First-principles data

When PaKRb₂I₈ [P1̄] is calculated with r2SCAN+rVV10, the convex hull distance ΔE_hull is 27 meV per atom, the atomisation energy per atom is 3.11 eV atom⁻¹, the ρ_calc is 4.39 g cm⁻³ and the energy of formation including the spin-orbit interaction is -1.350 eV atom⁻¹.
We ran r2SCAN+U on YCrB₂O₆ [R3̄] and found that its zz component of the Y electric-field-gradient tensor in its principal axis system is -6.27 ×10²¹ V/m², its (Vxx − Vyy)/Vzz at the Y site is 0.00, its zz component of the Cr electric-field-gradient tensor in its principal axis system is -0.54 ×10²¹ V/m², its (Vxx − Vyy)/Vzz at the Cr site is 0.00, its magnitude of the Cr quadrupole coupling constant is 1.96 MHz and its highest NQR transition frequency for Cr is 0.979 MHz.
When CsIOF4 [Pnma] is calculated with r2SCAN, the electron effective mass along a is 1.7 m_0 and the electron effective mass along the b axis is 2.7 m_0.
We ran HSE06 on Ca2PuI6 [C2/m] and found that its calculated electronic band gap is 1.02 eV.